Computed values

When in-plane migration of the substitutional In plus Ni-site vacancy pair along the Σ3 (112)[1-10] symmetric tilt boundary of NiAl with the CsCl structure is calculated with DFT (PBEsol) (remark: not checked against measurements), the ΔE_seg (reference: same defect in bulk NiAl, negative = segregation favored) is -1.14 eV.